Formula	Symmetry	Theory	Result
Li4Ba3Sb4	Immm, orthorhombic	r²SCAN+rVV10	Bader partial charge averaged over Li sites 0.86 e; Bader partial charge averaged over Ba sites 1.25 e; Bader partial charge averaged over Sb sites -1.80 e
HfNi12Al3	P4/mmm, tetragonal	r2SCAN	magnetization 0.16 T; spin polarization at EF -71 %